crystal; space group; case; method; remark; result
amorphous SiO₂ capped with amorphous ZrO₂; -; "O atom (bonded to 3 Zr at 1.97 to 2.17 Å; 3.3 Å from the defect's centre; 1.5 Å into the amorphous ZrO2 from the interface) at an O vacancy (charge 0; 2.8 Å into the amorphous ZrO2 from the interface) in a stack"; HSE06 ΔSCF; "atoms' shifts narrowly missed their lab check; one small model of the interface; includes a wider rearrangement of the stack; atoms move off their sites"; O 1s chemical shift relative to the same atom in the absence of the defect 0.53 eV
bare Cu(110); -; ordered monolayer of the carboxylic acid C11H5F17O2 (R-COOH → RCOO* + ½ H2, R = 1H,1H,2H,2H-perfluorodecyl), 3.72 molecules per nm², 2 per cell; optB88-vdW on rev-vdW-DF2 geometries; "this kind of calculation missed its lab check; such changes were mostly too negative; noisy by about 0.05 eV; a thicker slab binds a little more weakly"; ΔΦ 1.42 eV
hydroxylated monoclinic ZrO₂(1̄11) surface (4.5 bridging OH/nm²); -; "C atom (in C5H5Zr; bonded to H, 2 C and Zr; one of 5 alike) of the adsorbed product of the step O-H* + (O)2Zr(C5H5)(NMe2)* → (O)3Zr(C5H5)* + HNMe2 (earlier: ZrCp(NMe2)3 binds at O-H and loses NMe2 as HNMe2, then the grafted group loses NMe2 as HNMe2 to another O-H), coverage 0.75 per nm²"; HSE06 ΔSCF on r2SCAN+rVV10 geometries; "its lab check passed, but had no case like this; the product may have lower forms"; C 1s BE (vs. E_vac of the adsorbate-free surface, one-point calibration to experiment) 289.69 eV
amorphous indium gallium oxide with an atomic In:Ga ratio of 3:1; -; "In atom (bonded to 6 O; 2.36 Å from the defect) at interstitial H (charge -1; as a hydroxyl; nearest metals In at 2.3 Å, In at 2.4 Å, In at 2.7 Å, In at 2.9 Å and In at 2.9 Å)"; DFT-r2SCAN; "such values missed their lab check, which had only other elements; a learned potential made the glass; metals trap two of the electrons, and in HSE06 such forms are almost never as stable as charge +1; the sign means little, as η is near 1"; "¹¹⁵In NMR quadrupolar coupling parameter C_Q 139 MHz; asymmetry parameter η of the electric field gradient tensor 1"
amorphous In-Ga-Zn oxide (In:Ga:Zn = 5:1:6); -; "In atom (bonded to 5 O; 3.60 Å from the defect) at interstitial H (charge -1; as a hydroxyl; nearest metals Zn at 2.5 Å, Zn at 2.6 Å, Ga at 2.6 Å, Zn at 2.7 Å and Zn at 3.0 Å)"; DFT-r2SCAN; "not checked against measurements; a learned potential made the glass; it may ionize in a larger cell; metals trap two of the electrons, and in HSE06 such forms are almost never as stable as charge +1; includes a lasting rearrangement of the glass; without the cell's charged background, about 0.2 eV higher per unit of positive charge; with the core hole its sign may differ"; "initial-state chemical shift of the In 1s binding energy from its mean in the defect-free film -0.18 eV; initial-state In 1s core-level binding energy shift relative to the same atom in the defect-free structure 0.03 eV"
Al-site W at the coincidence interface of Al₃Sc(111) on O-terminated α-quartz SiO₂(0001); -; one solute atom per 0.87 nm², matched at 3:4 surface cells, rotated by 30°, SiO2 strained by 1.7% and 1.7%; DFT-PBEsol; "not checked against measurements; an idealized interface, with no sites tried inside the SiO2; the partner has distorted; a lower structure may exist"; segregation energy at the most stable site, relative to a substitutional site in bulk Al₃Sc (negative = favorable segregation) -0.41 eV
hydroxylated α-cristobalite SiO₂(101) (single silanols, 4.9 OH/nm²); -; "reaction O-WCl5* + H → O-WCl4* + HCl (ligand's removal by a hydrogen atom; following O-H* + WCl6 → O-WCl5* + HCl; the grafted W is bonded to one O of the surface), 1.63 nm² cell"; r2SCAN+rVV10; -; "pre-reaction HOMO level of the slab relative to E_vac -8.19 eV; slab ε_LUMO referenced to the vacuum level (before reaction) -6.00 eV; E_HOMO − E_vac of the slab after the reaction step with any gaseous product removed -6.16 eV; lowest unoccupied orbital energy of the slab on the vacuum scale after the step, once any gaseous product has left -5.17 eV"
silicon vacancy with 3 added hydrogen atoms near the interface of Si₃N₄ on silicon(001); -; 1.2 Å into the Si from interface 1; HISS; "one site in one model; includes a wider rearrangement of the stack; the carrier is trapped on other atoms nearby; not checked against measurements"; "energy required to remove 3 H as free atoms, with the charge staying at -1 8.37 eV; binding energy vs. 3 free H atoms (bound if > 0), Fermi energy at the centre of the Si gap 8.78 eV; binding energy relative to 3 atomic H (positive if bound), EF = E_VBM + Eg of Si 8.32 eV"
ZnF₂(110) slab; -; ligand transfer F* + BBr3 → Br* + BFBr2, which hands Br to a top Zn atom (originally bonded to 5 F), 1.65 nm² cell; RPBE//r2SCAN+rVV10; not checked against measurements; energy of the lowest-energy bound state located relative to the separated reactants -0.54 eV
oxidative addition IrCl(CO)₂(g) + CH₃OH(g) → IrH(CH₃O)Cl(CO)₂(g); -; -; ωB97X-D3(BJ); -; "internuclear distance R(O-H) of the ruptured bond in the reaction product 2.93 Å; O–H Mayer bond order in the product (broken bond) 0.05; interatomic distance R(Ir-O) of the newly created bond in the product 1.94 Å; Mayer bond order between the newly bonded Ir and O atoms in the product 0.80; interatomic distance R(Ir-H) of the newly created bond in the product 1.54 Å; Mayer bond order between the newly bonded Ir and H atoms in the product 0.90"
Si-terminated hexagonal MoSi₂(101̄1) with adsorbed CCHCHC; -; -; rev-vdW-DF2; -; "shortest C–Si bond length between adsorbate and surface 1.83 Å; shortest C–Mo bond length between adsorbate and surface 2.25 Å; maximum C-C bond length within the adsorbate 1.46 Å; d_C–H of the adsorbed species 1.09 Å"
Si0.5Ge0.5(100)-(2×1), with one H on each dimer atom; -; etch step (*Ge)(*Si)(*SiH)GeF + HF(g) + H2O(g) → (*Ge)(*Si)GeF2 + *SiH2 + H2O(g) (HF breaking the Ge-Si dimer bond, with H2O as the proton's relay), at the Ge that starts bonded to F at 1.77, Si at 2.40, Si at 2.46 and Ge at 2.44 Å, whose 2.46 Å bond breaks, 1.22 nm² cell; r2SCAN+rVV10; one random arrangement of the alloy; "Ge-F distance at the transition state (a bond that the reaction forms) 1.90 Å; O-H distance at the transition state (a bond that the reaction forms) 1.10 Å; Si-H distance at the transition state (a bond that the reaction forms) 2.17 Å; scissile F–H bond length in the transition structure 1.26 Å; scissile O–H bond length in the transition structure 1.02 Å; scissile Ge–Si bond length in the transition structure 3.31 Å"
C-type scandium oxide; -; Ce incorporated on the Sc sublattice (Ce_{Sc}), on the 8a site with 6 O neighbours at a mean 2.12 Å; G₀W₀@r2SCAN + r2SCAN relaxation energies; "less sure for a partly filled d or f shell; the host's gap may be too narrow; not converged with the cell's size; not checked against measurements"; (0/+) thermodynamic transition level above the valence band edge 3.58 eV
non-crystalline InGaZnO₄ formed by cooling at 3 kelvin per picosecond; -; "In atom (neighbours O at 2.12, 2.17, 2.20, 2.22, 2.23 and 2.29 Å; nearest metal Ga at 3.03 Å; 4.52 Å from the defect) at an O vacancy with one H 2.8 Å away (charge 0; as H on metal; the missing O was bonded to 1 Ga and 3 Zn; the metals nearest to the vacant site are Zn at 1.9 Å, In at 2.2 Å, Zn at 2.6 Å, Zn at 2.7 Å and Zn at 3.1 Å)"; DFT-r2SCAN; "not checked against measurements; a learned potential made the glass; it may ionize in a larger cell; this method's Ga and In couplings were 30 to 70% too small in two measured radicals; the isotropic part lacks core polarization; this form is never the stable one in HSE06"; "¹¹⁵In isotropic hyperfine coupling constant 128 MHz; A_min(¹¹⁵In) (hyperfine principal value of smallest magnitude) 127 MHz; principal hyperfine parameter Aii of ¹¹⁵In (second largest in magnitude) 128 MHz; ¹¹⁵In hyperfine interaction along the principal axis of strongest coupling 129 MHz"
β-Si₃N₄(0001) surface terminated with 6.0 NH₂ and 6.0 NH per nm²; -; band of the symmetric N-H stretch of weakly hydrogen-bonded NH2 bonded to Si (7 modes per cell) at the reacting site before the step N-H* + HfI4 → N-HfI3* + HI, 1.5 nm² cell; r2SCAN+rVV10; such values missed their lab check in r2SCAN+rVV10; "ω_harm (lowest mode of the band) 3496 1/cm; highest harmonic normal-mode frequency within the band 3500 1/cm"
argutite (germanium dioxide); -; Rh incorporated on the Ge sublattice (Rh_{Ge}), charge 0, spin 1/2, about D2h symmetry, nucleus: Ge with 6 O at 1.86 to 1.91 Å, 3.45 Å from the atom with the most spin, mean of 4 alike; r2SCAN on HSE06 geometries; the isotropic part lacks core polarization; "⁷³Ge isotropic HF parameter a 2.40 MHz; ⁷³Ge dipolar hyperfine constant T (A∥ = a_iso + 2T) -0.03 MHz"
molybdenite (molybdenum disulfide); P6₃/mmc; C–C complex (C_{S}–C_{S}), 2H polytype, at the measured lattice, charge 0, D3h symmetry, local vibrational mode: the 2nd highest of 5, shared by the defect's C and C, 2-fold degenerate; RPBE; -; mode frequency (harmonic) 686 1/cm
hexagonal gallium nitride; -; Fe–S complex (Fe_{Ga}–S_{N}), charge +1, spin 5/2, about C3v symmetry, nucleus: N with 4 Ga at 1.96 to 1.98 Å, 2.79 Å from the atom with the most spin; DD-PBE0 on HSE06 geometries; -; "isotropic hyperfine parameter A_iso of ¹⁴N 1.49 MHz; dipolar hyperfine coupling T of ¹⁴N (A∥ = A_iso + 2T) 0.42 MHz; ¹⁴N nuclear quadrupole coupling constant 0.16 MHz; Voronoi atomic spin population ρ 0.027 electrons"
4H-silicon carbide; -; Be–Ti complex (Be_{Si}–Ti_{Si}), in its lowest form at each charge; DFT-r2SCAN; "the spin is unsure; not checked against measurements"; "lowest eigenvalue of the elastic dipole tensor in charge state 0 (positive for lattice expansion) 2.5 eV; median of the three elastic dipole tensor eigenvalues for the defect with charge 0 (positive when the crystal tends to expand) 5.6 eV; largest principal value of the elastic dipole tensor in charge state 0 (positive for lattice expansion) 8.8 eV"
antipolar orthorhombic (Pbca) Hf0.5Zr0.5O2 with Ge on 3.12% of the cation sites and Ce on 3.12% of the cation sites; -; stress-free, one quasi-random Hf15Zr15GeCeO64 cell; r2SCAN+rVV10; -; volume per cation 33.32 Å3
gaseous Ti(C5Me5)(OMe)2; -; name: dimethoxo(pentamethylcyclopentadienyl)titanium; binary-encounter-Bethe (BEB) theory on Hartree-Fock orbitals with an ωB97M-V threshold; not checked against measurements; "total electron-impact ionization cross section at 8 eV 0.158 Å²; total electron-impact ionization cross section at 10 eV 0.960 Å²; total electron-impact ionization cross section at 12 eV 2.02 Å²; total electron-impact ionization cross section at 15 eV 4.60 Å²"
dissociation of adsorbed WOCl₄ into adsorbed WCl₄ and O on I-covered, Si-terminated tetragonal WSi₂(112) (5.6 I nm⁻²); -; 1.24 nm² cell; r2SCAN+rVV10//rev-vdW-DF2; "the same calculation in rev-vdW-DF2 missed its lab check on clean surfaces' barriers; the layer has a lower arrangement that the search missed; the barrier may be too high, as the path starts above the reactants' lowest state; the surface itself rearranges; the layer rearranges into a higher form than its reference, and a lower one may exist; may include a further rebuilding of the surface"; transition-state energy relative to the gas-phase reactant 0.40 eV
reaction Al(CH3CH(CH2)CH3)(EtCp)* → Al(CH3CH(CH2)CH3)* + (EtCp)* on Al-terminated Ni2Al3(10-11); -; -; harmonic transition-state theory on r2SCAN+rVV10//rev-vdW-DF2; "the same calculation in rev-vdW-DF2 missed its lab check on barriers; an adsorbate's ring lies on the surface, and has nearly left its metal; no saddle, as the path falls straight to the products"; "log10 k_fwd (s⁻¹) at 200 °C 11.2; log10 k_fwd (s⁻¹) at 300 °C 11.6; log10 k_fwd (s⁻¹) at 400 °C 11.8"
vacancy-compensated Gd-doped Pca2₁ Hf₀.₇₅Zr₀.₂₅O₂, Gd on 12.5% of cation sites and vacancies on 3.12% of O sites; -; stress-free, one quasi-random Hf21Zr7Gd4O62 cell, uniform polarization reversal through the tetragonal structure; HSE06 on r2SCAN+rVV10 geometries; 4f levels left out; calculated energy gap (at the transition state) 5.57 eV